* SiO2/Si0.5Ge0.5(001) with the substrate at its relaxed lattice constant, Ge dangling bond (backed by two Si and one Ge) (charge +1; 1.7 Å into the Si0.5Ge0.5 from the interface; nearest its centre are Ge at 0.0 Å, Si at 2.4 Å and Ge at 2.4 Å) in a stack: PBEsol on HSE06 geometries (remark: atoms' shifts narrowly missed their lab check; one small model of the interface; the alloy is an ordered stand-in) defect-induced Ge 2p BE shift in the initial-state approximation (one atom, 3.9 Å from the defect center) 0.31 eV, defect-induced initial-state Si 2p binding-energy shift for one atom 4.0 Å from the defect center (lower-valued of 2 site types at that distance) 0.30 eV, initial-state Si 2p core-level shift (CLS) in binding energy due to the defect for a single atom at 4.0 Å from its centre (higher in value of 2 inequivalent sites there) 0.40 eV, defect-induced O 1s BE shift in the initial-state approximation (one atom, 4.0 Å from the defect center) 0.21 eV
* amorphous InGaZnO4 (a-InGaZnO4), In atom (bonded to 5 O; 3.66 Å from the defect) at an O vacancy holding one H (charge +1; as H on metal; the missing O was bonded to 1 In, 2 Ga and 1 Zn; nearest metals Ga at 1.8 Å, Zn at 2.1 Å, In at 2.3 Å, Ga at 2.3 Å and Ga at 3.4 Å): LAK on r2SCAN geometries (remark: such values missed their lab check, which had only other elements; a learned potential made the glass) QCC C_Q for In-115 -154 MHz
* gas-phase ion-pair formation e⁻ + n-Si4H10 → SiH3SiHSiH2SiH3⁺ + H⁻ + e⁻, parent molecule: tetrasilane: B2GP-PLYP-D3(BJ)//ωB97X-D3(BJ) (remark: not checked against measurements) thermodynamic threshold (T = 0 K) 9.71 eV
* loss of one N atom from adsorbed CH3N to the Co(0001) surface, leaving CH3* and N*: RPBE//rev-vdW-DF2 (remark: not checked against measurements) energy of reaction with all species adsorbed separately 0.40 eV
* freestanding (-111)-oriented monoclinic ZrO2 (P21/c) thin film with a thickness of 4 cation layers, bare: r2SCAN+rVV10 (remark: not checked against measurements; the k-mesh can miss a band edge) electron affinity from the bulk CBM, averaged over both surfaces 3.01 eV
* α-quartz SiO2(0001) with 9.7 geminal silanols per nm², ordered monolayer of the aminosilane C15H35NOSi (O-H* + R-SiMe2(NMe2) → O-SiMe2R* + HNMe2, R = 11-hydroxyundecyl), 1.95 molecules per nm², 2 per cell: BEEF-vdW on rev-vdW-DF2 geometries (remark: not checked against measurements) average reaction energy per adsorbate (uncoated surface and gas as reference, negative = favourable) -1.23 eV
* reaction Ru(Me-amd)2(CO)2* + H* → Ru(Me-amd)(CO)2* + HMe-amd* on Ru(0001) precovered with 5.0 H per nm², 1.59 nm² cell, HMe-amd: N,N'-dimethylacetamidine, Me-amd: N,N'-dimethylacetamidinate: r2SCAN+rVV10//rev-vdW-DF2 (remark: the same calculation in rev-vdW-DF2 missed its lab check on clean surfaces' barriers; the saddle has no imaginary mode on a rigid slab; the search may have missed a lower arrangement of the layer; the barrier may be too low, as DFT didn't follow the whole path; DFT didn't follow the whole path) E_a relative to separately adsorbed reactants 0.80 eV
* Si(111), with one H on each top Si atom, etch step (*Si)GeCl3 + H(g) → *Si• + GeHCl3(g) (H• breaking the last Ge-Si back bond, from the Ge side), 1.15 nm² cell: RPBE//r2SCAN+rVV10 (remark: r2SCAN+rVV10 missed its lab check on barriers; its electronic state is in doubt; semilocal DFT tends to lower or remove radicals' barriers; the saddle covers only a later part of the step) activation barrier from the start of the path 0.17 eV, overall energy barrier, desorption included (largest energy rise from any state to any later state) 0.17 eV
* freestanding (10-10)-oriented α-Al2O3 (corundum structure, R-3c) film 12 cation layers thick, indexed on a 4.8 × 4.8 × 13.0 Å cell, with 2 × (O added as a peroxide) on each face per 62 Å² cell: r2SCAN+rVV10 (remark: not checked against measurements) mean interplanar spacing of cation planes 1 and 2 over both film surfaces, indexed from each surface inwards 1.452 Å, mean interplanar spacing of cation planes 2 and 3 over both film surfaces, indexed from each surface inwards 1.400 Å, mean interplanar spacing of cation planes 3 and 4 over both film surfaces, indexed from each surface inwards 1.344 Å, mean interplanar spacing of cation planes 4 and 5 over both film surfaces, indexed from each surface inwards 1.388 Å, mean interplanar spacing of cation planes 5 and 6 over both film surfaces, indexed from each surface inwards 1.360 Å, mean interplanar spacing of cation planes 6 and 7 over both film surfaces, indexed from each surface inwards 1.378 Å
* molybdenum disilicide (MoSi2) [No. 139], substitutional Pt impurity at the Si site, rich limits set by the pure elements or spontaneous vacancies, ignoring other compounds: PBEsol on r2SCAN geometries (remark: not checked against measurements; may not be converged with the cell's size) solution energy of Pt under Mo-rich conditions, relative to bulk Pt 1.40 eV, solution energy of Pt under Si-rich conditions, relative to bulk Pt 2.31 eV
* Mg + P system (two neutral atoms in free space), lowest electronic state found: scalar-relativistic r2SCAN energy of the HOMO with the atoms 0.4 Å apart -4.65 eV, energy of the HOMO with the atoms 0.45 Å apart -5.70 eV, energy of the HOMO with the atoms 0.5 Å apart -5.49 eV, energy of the HOMO with the atoms 0.6 Å apart -6.08 eV, energy of the HOMO with the atoms 0.7 Å apart -6.31 eV, energy of the HOMO with the atoms 0.8 Å apart -6.28 eV
* single Cu atom adsorbed on the pristine β-Si3N4(0001) surface: GGA-PBEsol (remark: the same calculation in r2SCAN+rVV10 missed its lab check on metal adatoms; the surface is metastable, as it has a lower form) energy of adsorption from the free atom (negative for stable adsorption) -3.603 eV
* bare C54 TiSi2(001) surface, tricarbonyl(trimethylenemethane)ruthenium adsorbed on a full inhibitor layer of pyridine (bound by pyridine → C5H4N* + H*; 3.8 per nm²), 1.57 nm² cell, gas at 10 Pa: transition-state theory on r2SCAN+rVV10 (remark: not checked against measurements; the slab has a lower form; with estimated vibrations) log10 θ_eq of the intact molecule at 250 °C, neglecting reactions -7.8
* NH3* + F* → NH2* + HF* on Mo(321): harmonic transition-state theory on optB88-vdW//rev-vdW-DF2 (remark: the same calculation in rev-vdW-DF2 missed its lab check on barriers) log₁₀(k_1/s⁻¹), forward step, per site with θ = 1 for each adsorbed reactant, T = 200 °C 0.6, log₁₀(k_1/s⁻¹), forward step, per site with θ = 1 for each adsorbed reactant, T = 300 °C 2.6, log₁₀(k_1/s⁻¹), forward step, per site with θ = 1 for each adsorbed reactant, T = 400 °C 4.0, log10 of the reverse rate constant in s⁻¹ at 300 °C, per site at unit coverages 9.8
* B20 cobalt monosilicide [No. 198], substitutional Zr impurity at the Co site: r²SCAN (remark: not checked against measurements) defect relaxation volume 17.8 Å3, on-site magnetic moment of the solute 0.2 μ_B, defect-induced magnetic moment change ΔM 2.2 μ_B, rate of change of formation energy with (001) in-plane biaxial tensile strain -339 meV/%, dE_f/dε (uniaxial stress ∥ [100], tensile ε > 0) -122 meV/%
* cleavage of hydrogen from surface-bound CH3, with CH2 and H both staying adsorbed, on NbSi2(10-12) terminated by silicon: harmonic transition-state theory on RPBE//rev-vdW-DF2 (remark: the barrier may be too low, as DFT didn't follow the whole path) log₁₀ of the forward rate constant k_f (s⁻¹) at 200 °C 4.2, log₁₀ of the forward rate constant k_f (s⁻¹) at 300 °C 5.7, log₁₀ of the forward rate constant k_f (s⁻¹) at 400 °C 6.8, log10 of the reverse rate constant in s⁻¹ at 300 °C, per site at unit coverages 7.3
* aqueous complexation of the [Cu(H3SiO4)(H2O)5]⁺ cation by the H3SiO4⁻ anion to produce [Cu(H3SiO4)2(H2O)3] + 2 H2O, ligand, in any protonation state: silicate: r2SCAN-D4/SMD//B3LYP-D4 with 12 explicit outer waters (remark: the same calculation in ωB97M-V/SMD missed its lab check; the method's mean absolute error on like measurements is 1.9 log units) log K for binding at 25 °C 1.3
* C diffusing outward at the W(110) surface, 1.8 C atoms/nm², from its most stable site up to 2.15 Å deep to that on the surface: r2SCAN+rVV10 + harmonic transition-state theory on rescaled rev-vdW-DF2 geometries and vibrations log₁₀(k/s⁻¹) at 200 °C 1.7, log₁₀(k/s⁻¹) at 300 °C 3.7, log₁₀(k/s⁻¹) at 400 °C 5.1
* Si0.5Ge0.5(100)-(2×1) surface, each dimer atom capped by one Cl, etch step (*Si)SiCl3 + HCl(g) → *SiH + SiCl4(g) (HCl breaking the last Si-Si back bond; once the site has reacted with 2 Cl2), 1.22 nm² cell: rev-vdW-DF2//r2SCAN+rVV10 (remark: not checked against measurements; includes the strain of a crowded layer; one random arrangement of the alloy) E_ads before reaction (negative = bound) -0.20 eV
* GaF3(01-12) slab at its fivefold-coordinated site, ligand transfer F* + Si(CH3)4 → CH3* + SiF(CH3)3, which hands CH3 to a top Ga atom (originally bonded to 5 F), 2.01 nm² cell: rev-vdW-DF2//r2SCAN+rVV10 (remark: not checked against measurements) E_ads before reaction (negative = bound) -0.89 eV, energy of reaction between the separated reactants and the separated products -0.18 eV, E(adsorbed products) − E(separated reactants) -1.43 eV, desorption energy (E_des) of the gas-phase product 1.24 eV
* gas-phase reaction GaMe2(CF3) → GaMe(CF3) + Me: a collision-limit estimate on r2SCAN-D4//PBE0-D3(BJ) (remark: not checked against measurements) upper-bound log10 k(p→∞) at 200 °C, with k in s⁻¹ -15.2, upper-bound log10 k(p→∞) at 300 °C, with k in s⁻¹ -9.5, upper-bound log10 k(p→∞) at 400 °C, with k in s⁻¹ -5.5
* wurtzite AlN with As on 4.17% of the anion sites, stress-free, Al48N46As2 cell: r²SCAN (remark: the same calculation in r2SCAN+rVV10 missed its lab check) high-frequency dielectric constant perpendicular to the c axis 4.42, ion-clamped dielectric constant parallel to c 4.69
* amorphous indium gallium zinc oxide with an atomic ratio of In:Ga:Zn = 2:1:2, O atom (neighbours In at 2.05 Å (which has 5 O), In at 2.08 Å (5 O), In at 2.15 Å (6 O)), defect-free, quenched sample 3: LAK ΔSCF on r2SCAN geometries (remark: not checked against measurements; a learned potential made the glass) E_B(O 1s) − ⟨E_B(O 1s, defect-free film)⟩ -0.31 eV
* amorphous indium gallium zinc oxide with an atomic ratio of In:Ga:Zn = 2:1:1, O atom (bonded to 3 In and 1 Ga at 1.89 to 2.24 Å), defect-free, quenched sample 5: HSE06 on r2SCAN geometries (remark: such values missed their lab check; a learned potential made the glass) ¹⁷O quadrupolar coupling constant C_Q -3.33 MHz